Simulation summary

| formula | space group | method | VB effective density of states at 300 K [per cm³] | energy separation to the next valence band of the same spin [eV] | energy separation between the spin-up and spin-down valence-band maxima [eV] |
|---|---|---|---|---|---|
| C11H9Br3Cu2N2O2 | P-1 | r2SCAN+rVV10 | 7.8e+20 | 0.00 | 0.03 |